Simulation summary

* ZnCsSb (P6_3/mmc, No. 194): r²SCAN+rVV10 calculated Kane energy of the transition across the least direct gap 9.26 eV, calculated height of the onset of absorption above the band gap 0.17 eV
* silver selenite (P31m, No. 157): r²SCAN, averaged at 300 K mean hole mass 1.33 mₑ